At the HSE06 level, the NaAlO2 (0 1 0) surface [Pna21, no. 33] (outermost layer O, subsurface NaAl, from the bulk band edges) shows an IP of 7.39 eV. According to r2SCAN, the V3CrMn4 (1 0 0) surface [P4/mmm, no. 123] (outermost layer 4 Mn, subsurface V3Cr and, on the other side, outermost layer V3Cr, subsurface 4 Mn) has a surface energy averaged over both terminations of 2.13 J/m^2 and a mean surface stress (fxx + fyy)/2 (tension positive) of 1.0 N/m. At the r2SCAN with HSE06 band edges level, Cl on O's site in Sr2Hf3O8 [C2/m] (site 4i at 0.4 0 0.54, in the growth that favours it most) (remark: further charges may be stable) shows a defect formation energy ΔHD,q (q = +1, EF = EV) of -3.38 eV, a defect formation energy ΔHD,q (q = 0, EF = EV) of 1.76 eV and a defect formation energy ΔHD,q (q = -1, EF = EV) of 8.03 eV. At the HSE06 level, the (Mg_Si + S_C) complex in 4H-SiC shows a net spin magnetic moment ms at defect charge +1 of 1 μ_B and a net spin magnetic moment ms at defect charge 0 of 0 μ_B. According to PBE0, the (Si_Ge + Y_Ge) complex in alpha-quartz GeO2 (remark: Si_Ge–Y_Ge can rearrange into a lower defect) has a (-/0) defect level above the top of the valence band of 2.20 eV. According to r2SCAN, a substitutionally disordered alloy of Sn0.125Hf0.875O2 [P21/c, no. 14] has a mixing enthalpy of 18.5 meV/atom, an interaction parameter of mixing Ω_mix of 0.508 eV per shared site, a volumetric mass density of 9.71 g/cm³ and a deviation from Vegard's law, (V − V_Vegard)/V_Vegard of -0.2 %. At the r2SCAN level, the rutile TaO2 (1 1 0) surface (outermost layer O, subsurface Ta2O2) shows an O surface-atom displacement along the outward normal, referenced to the slab center of -0.04 Å. According to r2SCAN with HSE06 band edges, Ga2O3 [Pbcn, no. 60] has a p-type Fermi-level pinning energy relative to the valence band maximum of 1.65 eV and an n-type doping limit (E_CBM − EF) of -0.48 eV. At the r2SCAN level, a substitutionally disordered alloy of Sc0.25Al0.75B2 [P6/mmm, no. 191] shows a mixing enthalpy of 2.6 meV/atom, an interaction parameter of mixing Ω_mix of 0.042 eV per shared site, a volumetric mass density of 3.33 g/cm³ and a deviation from Vegard's law, (V − V_Vegard)/V_Vegard of 0.0 %. At the r2SCAN with HSE06 band edges level, F_O in Li5TaO5 [C2/m, no. 12] (site 4i at 0.16 0 0.82) (remark: further charges may be stable) shows an E_ZPL (hole capture, initial charge 0) of 4.48 eV, a reorganisation energy λ for hole capture by a centre of charge 0 of 1.04 eV, an average phonon energy ⟨ħω⟩ for hole trapping at a defect of charge 0 of 91 meV, a lower limit of the Huang-Rhys parameter for hole capture at q = 0 of 11.4, a ΔEb (classical, nonradiative hole capture, q = 0) of 2.87 eV and a vertical emission energy for radiative hole capture by the 0 state of 3.45 eV. At the r2SCAN level, the (100) surface of Cu2SnO3 [Imm2] (ending in Cu2SnO3 over Cu2SnO3) shows an E_surf of 0.53 J/m^2. At the r2SCAN with HSE06 band edges level, Mg_Ba in monoclinic Ba2MgSi2O7 shows an unpaired electron count at charge +1 of 1, an unpaired electron count at charge 0 of 0.00 and an unpaired electron count at charge -1 of 1.